Simulation summary

When a substrate-free layer, 0.38 nm thick, parallel to the (110) plane of cubic NiSi2 [Fm-3m] (2 monolayers, 300 K, transport along [1-10]) is calculated with PBEsol on rescaled r²SCAN geometries (remark: not checked against measurements), the ballistic conductance per width is 2.45 G₀/nm, the ballistic conductance per cross-sectional area is 0.497 ×10¹⁵ S/m², the ratio to the bulk's ballistic conductance per area is 0.852 and the ratio to the bulk's conductivity (at the same constant relaxation time) is 0.648. We ran harmonic transition-state theory on r²SCAN+rVV10//rev-vdW-DF2 on cleavage of adsorbed OH into coadsorbed H and O on an Mo(110) surface with a preexisting O coverage of 10.7 nm⁻² (slab area 1.12 × 10⁻¹⁴ cm² per cell) (remark: the same calculation in rev-vdW-DF2 missed its lab check on clean surfaces' barriers; the layer has a lower arrangement that the search missed) and found that its log10 of the forward rate constant in s⁻¹ (200 °C) is 0.9, its log10 of the forward rate constant in s⁻¹ (300 °C) is 3.0 and its log10 of the forward rate constant in s⁻¹ (400 °C) is 4.6. We ran LAK on N interstitial in a stack of monoclinic HfO2(001) between two TiN(111) electrodes (interface 1, 1.4 Å from the electrode's surface plane, 6.3×10¹³ /cm²) (remark: one site in one model) and found that its number of Bader electrons that the electrode gains from the defect is -0.83 and its Bader charge of the N atom is -1.91 e. We ran DFT (r2SCAN) on a Ga atom (neighbours O at 1.76, 1.83, 1.86 and 1.90 Å; nearest metal Ga at 2.71 Å; 3.0 Å from the defect) at an O vacancy (charge +2; the missing O was bonded to 3 Ga; nearest metals Ga at 2.1 Å, Ga at 2.4 Å, Ga at 3.0 Å, Ga at 3.2 Å and Ga at 3.5 Å) in Ga2O3 in the amorphous phase (remark: such values missed their lab check; a learned potential made the glass; the structure isn't a minimum in HSE06; includes a lasting rearrangement of the glass) and found that its quadrupole coupling C_Q of ⁷¹Ga is -24.8 MHz and its field-gradient asymmetry η is 0.28. We ran PBE0-D3(BJ) on the gas-phase reaction Zn(mmp)2 → Zn(mmp) + mmp (mmp: 1-methoxy-2-methyl-2-propoxo) (remark: not checked against measurements) and found that its bond dissociation enthalpy at 298 K is 377.1 kJ/mol and its reaction entropy at 298 K and 1 bar is 220 J/(mol K). We ran rev-vdW-DF2 with HSE06 band edges on Ga on In's site in zinc-blende InSb [F-43m] (with the pure elements as reservoirs) (remark: an unsure finite-size correction; not checked against measurements) and found that its formation energy with Fermi level in mid gap is -0.14 eV and its most stable charge with Fermi level in mid gap is 0.00 e. We ran CCSD(T)//ωB97X-D3(BJ) on the GaH2⁻ + H2O⁺ ion-pair channel of gas-phase GaH2(OH2) under electron impact (remark: not checked against measurements) and found that its thermochemical threshold energy at 0 K is 11.72 eV. We ran RPBE//rev-vdW-DF2 on O adatom layer on the (111) face of copper (slab area 0.9 × 10⁻¹⁴ cm² per cell) (remark: the surface itself rearranges; at best metastable in rev-vdW-DF2; lies above a mixture of thinner and denser layers in rev-vdW-DF2; may be far too high, as forms that rebuild the surface were set aside) and found that its mean formation energy per adsorbate (11.1 per nm², against O2(g)) is -0.70 eV. We ran DFT (r2SCAN) on an O atom (bonded to 4 Zn; 3.52 Å from the defect) at an O vacancy holding two H (charge 0; as two H on metals; the missing O was bonded to 1 In and 3 Zn; nearest metals Zn at 1.9 Å, In at 2.0 Å, Zn at 2.1 Å, Zn at 2.9 Å and Zn at 3.1 Å) in amorphous InGaZnO4 of low density (4.75 g/cm³) (remark: not checked against measurements; a learned potential made the glass; with the core hole its sign may differ) and found that its initial-state O 1s binding-energy shift (relative to its element's mean in the defect-free film) is 0.11 eV and its initial-state O 1s binding-energy shift (relative to the same atom without the defect) is 0.09 eV. When gaseous MgCl(NCO) (name: chloro(isocyanato)magnesium) is calculated with binary-encounter-Bethe (BEB) theory on Hartree-Fock orbitals with an ωB97M-V threshold (remark: not checked against measurements), the peak total electron-impact ionization cross section is 9.70 Å² and the electron energy at the peak of the ionization cross section is 76 eV. We ran HSE06 on r²SCAN+rVV10 geometries on a 3-layer-thick MoSe2 nanosheet in AbA/BcB/CaC registry (anion positions in capital letters, lowest atomic plane first) (remark: not checked against measurements) and found that its valence band maximum relative to the vacuum above (at Γ) is -5.523 eV, its share of the valence band maximum on layer 1 from the bottom is 16 %, its share of the valence band maximum on layer 2 from the bottom is 58 %, its share of the valence band maximum on layer 3 from the bottom is 26 %, its conduction band minimum relative to the vacuum above (at K) is -3.902 eV and its share of the conduction band minimum on layer 1 from the bottom is 100 %. We ran r²SCAN+rVV10 on the reaction F(g) → F(surface) on initially bare CoSi2(111), ending in a Si-Co-Si trilayer, after adsorbing 24.6 F per nm² (periodic surface cell, 1.10 nm² in area) (remark: not checked against measurements; a rebuilt layer, which a real surface needn't reach) and found that its mean reaction energy (from zero up to this coverage) is -4.95 eV. We ran ωB97M-V//ωB97X-D3(BJ) on the gas-phase dissociation SrI → Sr + I (remark: not checked against measurements; the neutral has a lower form) and found that its bond dissociation energy at 0 K is 2.70 eV. We ran r²SCAN+rVV10//rev-vdW-DF2 on the reaction SiOC(CH3)(CHC(CH3)(O))* → acac* + Si* on Si-terminated MnP-type RhSi(011) (axes b < a < c) (acac: acetylacetonate) (remark: not checked against measurements) and found that its reaction energy (each species adsorbed separately) is 0.17 eV. We ran ωB97M-V//ωB97X-D3(BJ) on the gas-phase dissociation ReBr4⁺ → ReBr3⁺ + Br (remark: not checked against measurements) and found that its dissociation energy at 0 K is 2.63 eV. We ran PBE0-D3(BJ)//ωB97X-D3(BJ) on the gas-phase dissociative electron attachment e⁻ + VO(OMe)3 → V(OMe)3⁻ + O (remark: not checked against measurements) and found that its thermochemical threshold energy at 0 K is 5.14 eV. When a complex of Be at the Al position and the Al vacancy in AlN (M_tot = 1 μ_B at q = -1, M_tot = 0 μ_B at q = -2) is calculated with hybrid DFT (HSE06) (remark: the spin is unsure; may be a broken-symmetry spin state; the pair isn't bound at some charges), the transition level above valence band (-1/-2) is 2.26 eV and the transition level below conduction band (-1/-2) is 3.34 eV. When the gas-phase reaction Fe(CO)4(PH3) → Fe(CO)4 + PH3 is calculated with ωB97M-V//PBE0-D3(BJ) (remark: this method missed its lab check; unsure, as CCSD(T) disagrees; a ground state's spin is unsure), the bond dissociation enthalpy at 298 K is 115.6 kJ/mol, the Gibbs energy of reaction at 298 K and 1 bar is 62 kJ/mol, the Gibbs energy of reaction at 500 K and 1 bar is 25 kJ/mol and the Gibbs energy of reaction at 700 K and 1 bar is -12 kJ/mol. When a metal with a share of the trapped electrons at an O vacancy holding one H (charge -1; with two electrons trapped on metals) in indium gallium oxide (amorphous, 3 In per 1 Ga) is calculated with LAK ΔSCF on r²SCAN geometries (remark: not checked against measurements; a learned potential made the glass; without the cell's charged background, about 0.2 eV higher per unit of positive charge; most sites may ionize in a larger cell; some sites include a lasting rearrangement of the glass; most sites are probably less stable than at charge +1), the core-level In 3d binding-energy shift (relative to its element's mean in the defect-free film, mean over 11 sites where that is In) is -0.49 eV, the core-level In 3d binding-energy shift (relative to its element's mean in the defect-free film, lowest of 11 sites where that is In) is -0.84 eV and the core-level In 3d binding-energy shift (relative to its element's mean in the defect-free film, highest of 11 sites where that is In) is 0.23 eV. We ran HSE06 on r²SCAN geometries on Al on Si's site at the 30° Shockley partial in Si [Fd-3m] (Burgers vector 1/6⟨112⟩, line along ⟨110⟩, glide plane (111), core structure: glide set, with its core atoms paired along the line, one defect per 15.4 Å of line) (remark: the same calculation in r2SCAN missed its lab check) and found that its binding energy to the dislocation (positive if they attract, Fermi level 0.16 eV above the valence band) is 0.38 eV and its binding energy to the dislocation (positive if they attract, Fermi level 1.11 eV above the valence band) is 0.35 eV. When one Cu atom on free-standing monolayer 1H-MoS2 with two neighbouring S vacancies in the upper face is calculated with HSE06+rVV10 on r²SCAN+rVV10 geometries (remark: not checked against measurements), the barrier to pass through the sheet from where it lands (from above) is 3.95 eV and the barrier to pass through the sheet from where it lands (from below) is 3.05 eV. We ran DFT (r2SCAN) on an O atom (bonded to 2 In and 2 Ga; to 1 In and 2 Ga without the defect; 2.93 Å from the defect) at an O vacancy (charge +2; the missing O was bonded to 1 In and 2 Ga; nearest metals Ga at 1.8 Å, Ga at 2.2 Å, In at 2.7 Å, Ga at 3.5 Å and Ga at 3.5 Å) in indium gallium oxide (amorphous, 1 In per 2 Ga) (remark: not checked against measurements; a learned potential made the glass; includes a lasting rearrangement of the glass; without the cell's charged background, about 0.2 eV higher per unit of positive charge; with the core hole its sign may differ) and found that its initial-state O 1s binding-energy shift (relative to its element's mean in the defect-free film) is 0.57 eV and its initial-state O 1s binding-energy shift (relative to the same atom without the defect) is -0.06 eV. When an O atom (bonded to 2 In and 1 Zn; 3.74 Å from the defect) at interstitial H (charge +1; as a hydroxyl; nearest metals Zn at 2.3 Å, In at 2.6 Å, In at 2.7 Å, In at 2.9 Å and In at 2.9 Å) in a-In–Ga–Zn–O with cation ratio In:Ga:Zn = 2:1:1 is calculated with HSE06 on r²SCAN geometries (remark: such values missed their lab check; a learned potential made the glass), the quadrupole coupling C_Q of ¹⁷O is 4.61 MHz. When the isolated neutral Al–Mn diatomic system (lowest-energy state found, with respect to the isolated atoms) is calculated with scalar-relativistic MP2 (remark: not checked against measurements), the interaction energy (0.15 Å apart) is 11078.1 eV, the interaction energy (0.2 Å apart) is 6323.5 eV, the interaction energy (0.25 Å apart) is 4013.3 eV, the interaction energy (0.3 Å apart) is 2703.3 eV, the interaction energy (0.35 Å apart) is 1824.9 eV and the interaction energy (0.4 Å apart) is 1266.8 eV.